First-principles data

Formula, Space group, System, Functional, Remark, Result
RbCdInBr6, P312, -, MACE-MPA-0+D3(BJ) (machine-learned potential), -, volume 35.6 Å³/atom
BaSr2Mg2In2, R-3m, -, AM05, doubtful: it includes the strain energy of another functional's geometry, formation energy -0.29 eV/atom
W2Sn2S7Se, Cm, "neutral Sn antisite on the W site, 36-atom cell, from the pure elements", PBEsol, doubtful: a reported test of magnetic order or of stability may not show what is said of it, formation energy 0.19 eV
CuZn2WO6, P1, -, PBEsol+DMFT, -, largest lasting moment of a d shell in the paramagnet 0.839 μB; largest instantaneous moment of a d shell 0.937 μB